Computed values

The (10-10) surface of WO3 in P31m was studied in r2SCAN, where its E_vac − E_VBM equals 8.6 eV.

Within r2SCAN, the (110) surface of Li2CuIn2AlTe6 in I-42d is found to have an E_vac − E_VBM of 5.5 eV.

The (001) surface plane of TlYSe4 in No. 140 was studied in r²SCAN+rVV10, where its E_vac − E_VBM equals 3.6 eV.

Within r²SCAN+rVV10, the (0001) surface of GeAs2Te4 in R-3m is found to have an E_vac − E_VBM of 4.9 eV.

Within r2SCAN, the (001) surface of NaBaBr3 in Pnma is found to have an E_vac − E_VBM of 6.8 eV.

The (0001) surface plane of LiGaSi2SeS in No. 164 was studied in r²SCAN+rVV10, where its E_vac − E_VBM equals 5.3 eV.

Within r²SCAN+rVV10, the (112) surface plane of MgBeF4 in No. 63 is found to have an E_vac − E_VBM of 9.5 eV.

The (310) surface plane of carbon tetrafluoride in No. 217 was studied in r²SCAN+rVV10, where its E_vac − E_VBM equals 10.8 eV.

The (011) surface plane of Ti3SnO7 in No. 11 was studied in r2SCAN, where its E_vac − E_VBM equals 5.9 eV.

The (0001) surface of Zr(SeO3)2 in R-3 was studied in r²SCAN+rVV10, where its E_vac − E_VBM equals 6.0 eV.

The (010) surface plane of LaBi3Te6 in No. 12 was studied in r2SCAN, where its E_vac − E_VBM equals 5.4 eV.

The (010) surface plane of Ag2Ge2Sb2Se5S in No. 7 was studied in r2SCAN, where its E_vac − E_VBM equals 5.4 eV.

Within r2SCAN, the (010) surface plane of TlBaYSi3O9 in No. 2 is found to have an E_vac − E_VBM of 6.2 eV.

The (010) surface plane of ScHf2TaO8 in No. 71 was studied in r2SCAN, where its E_vac − E_VBM equals 7.8 eV.

The (0001) surface plane of Ba3Ir2O9 in No. 194 was studied in r2SCAN, where its E_vac − E_VBM equals 4.8 eV.

The (001) surface of Ca3N2 in Pbca was studied in r2SCAN, where its E_vac − E_VBM equals 3.0 eV.

Within r²SCAN+rVV10, the (101) surface plane of Rb2PrSbSe4 in No. 11 (remark: 4f levels left out) is found to have an E_vac − E_VBM of 4.3 eV.

Within r2SCAN, the (110) surface plane of CsAlTiO4 in No. 216 is found to have an E_vac − E_VBM of 5.8 eV.

Within r²SCAN+D4, the (010) surface plane of BiAsO3 in No. 2 is found to have an E_vac − E_VBM of 5.4 eV.

The (10-12) surface of Ba8PtHf7O24 in P-3m1 was studied in r2SCAN, where its E_vac − E_VBM equals 4.2 eV.

The (010) surface of alpha-MoO3 in Pnma was studied in r2SCAN, where its E_vac − E_VBM equals 8.9 eV. In the lab, MoO3 (Pnma) shows an ionisation energy of 9.5 eV.

Within r²SCAN+rVV10, the (010) surface of GaSeCl in Pmn21 is found to have an E_vac − E_VBM of 7.6 eV.

Within r2SCAN, the (10-14) surface plane of Ca2Mg(CO3)3 in No. 165 is found to have an E_vac − E_VBM of 6.3 eV.

The (01-18) surface plane of NaSc2AsS2 in No. 166 was studied in r2SCAN, where its E_vac − E_VBM equals 4.2 eV.